Calculated properties

crystal & functional & result \\
\hline
grain boundary on the (20$\bar{2}$1) plane in Ru & r²SCAN (CP2K, on a learned potential's structure, mesh ang: 27, transmission mesh ang: 130) & specific grain boundary resistance 0.487 fΩ m² \\
a-Ti$_{0.50}$(Si,Ge)0.50/Si$_{0.5}$Ge$_{0.5}$ interface model 9 with As_Ge in plane 5 (site 3, first shell of 3 Ge and 1 Si) & r²SCAN (our DFT code, on VASP's structure, k points: 4) & energy of segregation from the bulk -0.24 eV; electron Schottky barrier shift Δφ$_{Bn}$ -0.750 eV \\
Σ5 (310) symmetric tilt grain boundary in copper & LDA (SIESTA, unrelaxed, basis: double-ζ polarised, mesh ang: 24, transmission mesh ang: 130) & specific grain boundary resistance 0.149 fΩ m² \\
a Σ5(310) grain boundary in Mo with C in hole 1 and C in hole 3 and C for its tight atom & LDA (CP2K, on a learned potential's structure, mesh ang: 28, transmission mesh ang: 130) & specific grain boundary resistance 1.642 fΩ m² \\